Compound; System; Functional; Remark; BE(Zn 2p3/2) relative to E_vac of the surface prior to adsorption (single-line experimental calibration) [eV]
bare wurtzite ZnO(10-10); "surface Zn atom (bonded to 3 O, and to F of the adsorbate; 0.1 Å above the adsorbate-free surface's top heavy atom; Zn-O 1.96 to 2.09 Å, Zn-adsorbate F 1.90 Å) beside reacted NF3 (split into FN (on O) and 2 × F (on Zn)), coverage 0.75 per nm²"; PBEsol ΔSCF on r²SCAN+rVV10 geometries; "its lab check passed, but had no case like this; its calibration, in a metal, may not carry over; other products may be lower"; 1026.71